{"compound": "CsLa2Ir2Si7", "space_group": "Cmcm", "method": "GGA-PBEsol", "specific surface energy of the easiest face in its most favourable termination [J/m²]": 0.03, "WF of the most easily formed facet in its most stable termination [eV]": 1.28}
{"compound": "K2CuGaAs2", "space_group": "P4_2/m", "system": "elements: metals", "method": "r2SCAN+rVV10", "remark": "another defect is cheaper", "lowest antisite pair formation energy [eV]": 1.74}